Calculations on tetragonal CoBa2Si2O7 with r2SCAN+U yield a mean Bader charge (Ba) of 1.64 e, a mean Bader charge (Co) of 1.39 e, a mean Bader charge (Si) of 3.30 e and a mean Bader charge (O) of -1.61 e.

Calculations on the Sc-Mg-In compound Sc3MgIn4 (I4/mmm) with DFT (r2SCAN) yield an interband ε2 (0.5 eV) of 47, an interband ε2 (0.75 eV) of 31, an interband ε2 (1 eV) of 30, an interband ε2 (1.25 eV) of 26, an interband ε2 (1.5 eV) of 21 and an interband ε2 (2 eV) of 20.

Calculations on the Hf-Ir-Al compound HfIrAl (Cmcm) with DFT (r2SCAN) yield an energy of formation of -1.00 eV/atom.

With DFT (r2SCAN), we obtain for the Nb-Ni-Pd compound Nb2NiPd (P4/mmm) a mean interband ε2 from 800 to 2500 nm of 47.

With DFT (r2SCAN), we obtain for calcium tin fluoride (CaSn2F6) (C2/c) an electron mass (along c) of 1.4 m_e, an electron mass (normal to the bc plane) of 3.7 m_e and an electron mass (along b) of 6.2 m_e.

With DFT (r2SCAN), we obtain for strontium actinium gallium sulfide (SrAcGaS4) (P2_1/m) a r2SCAN gap without the coupling of 2.22 eV.

Calculations on the Ta-Cr-Al compound TaCr4Al (F-43m) with DFT (r2SCAN) yield an interband ε2 (3 eV) of 17 and an interband ε2 (5 eV) of 15.

With DFT (r2SCAN), we obtain for NaZn4Sb3 (P63/mmc) a permittivity at 633 nm (ε1) of 18 and a permittivity at 633 nm (ε2) of 5.8.

Calculations on GeSb4Te6S (P-3m1) with hybrid DFT (HSE06) yield a computed band gap of 0.48 eV.

Calculations on the Y-Pt-Cu compound Y3Pt7Cu2 (R-3m) with DFT (r2SCAN) (remark: metallic, and in good metals electrons carry most of the heat) yield a bulk over shear modulus of 3.07, a longitudinal sound speed of 4.28 km/s, a transverse sound speed of 2.04 km/s, a mean sound speed of 2.30 km/s, a Debye temperature of 262 K and a minimum lattice thermal conductivity of 0.69 W/(m K).

Calculations on AgCaAsO4 (I-4) with DFT (r2SCAN) yield a computed least direct gap of 2.50 eV.

Calculations on PdCrSe4 (Imma) with DFT (r2SCAN) yield a net moment of 0.00 μB/atom.